DFT results

1. tetragonal AlGaN2 (P4/mmm, No. 123), uniaxial ε_[110] = +1.5%, ε⊥ = 0: PBE0@PBE calculated Eg 2.96 eV
2. rhombohedral dibarium nitride (R-3m, No. 166), (0001) in-plane biaxial strain of +3%, no out-of-plane cell relaxation: DFT-PBEsol lowest Γ-point phonon frequency excluding acoustic modes (imaginary reported as negative) 57.28 cm⁻¹
3. B2NAs (P-4m2), -3% uniaxial strain along [110]: DFT (r2SCAN) lattice parameter along the a axis 2.957 Å, cell length c 4.303 Å, crystal density 4.883 g/cm^3, average nearest-neighbor distance 1.771 Å, minimum first-shell distance around As 1.971 Å, first-shell As bond distance (max.) 1.971 Å
4. CoAl (P213), on the lattice of PtAl: DFT-PBEsol electronic DOS in a window of about ±0.2 eV centered on the Fermi energy 1.131 states/eV per atom, spin polarisation in the vicinity of the Fermi level -42.38 %, maximum site-projected spin moment 0.832 μ_B
5. rhombohedral KO2Rh (R-3m, No. 166): DFT-PBE volume per atom 13.0 Å^3/atom
6. trigonal AlAs2Ga (P3m1, No. 156): PET-OMat-S+D3(BJ) (machine-learned potential) volume per atom 22.8 Å^3/atom
7. cubic Ca3NSb (Pm-3m, No. 221), (111) in-plane biaxial strain of -3%, no out-of-plane cell relaxation: PBE0@PBE calculated Eg 1.83 eV
8. MoP (P-6m2), at 2 GPa: AM05 electronic DOS in a window of about ±0.2 eV centered on the Fermi energy 0.372 states/eV per atom, Fermi-surface average of vF 6.462 10⁵ m/s, direction-averaged ωp 5.645 eV, in-plane Drude plasma frequency 5.341 eV, bare c-axis plasma frequency ωp,c 6.209 eV, directionally averaged resistivity–mean free path product 10.95 10⁻¹⁶ Ω m²